DFT results

Compound, Method, Remark, Height of the Si atom above the sheet's outer atomic plane (charge 0) [Å], Bader charge of the Si atom (charge 0) [e]
Si adatom on free-standing monolayer black phosphorus, hybrid DFT (HSE06), "such sites, shapes and spins missed their lab check", 1.27, 1.11